DFT results

With r2SCAN+rVV10, we obtain for MgCdTe₂ (Amm2) (T = 300 K) a phonon frequency below which 50% of the heat is carried of 23 cm-1 and a phonon frequency below which 90% of the heat is carried of 55 cm-1. With r2SCAN+rVV10, we obtain for InAlSeS₂ (Cmc2₁) (T = 600 K) a phonon frequency below which 50% of the heat is carried of 38 cm-1 and a phonon frequency below which 90% of the heat is carried of 116 cm-1. Calculations on K2Zn2Be2Si3O11 (Imma) with r2SCAN meta-GGA yield an average self-force constant of K of 44 N/m, an average self-force constant of Zn of 185 N/m, an average self-force constant of Be of 251 N/m, an average self-force constant of Si of 766 N/m and an average self-force constant of O of 327 N/m. Calculations on Ca₄ZnO₅ (I4) with r2SCAN meta-GGA yield a theoretical band gap of the nonpolar reference structure of 3.84 eV.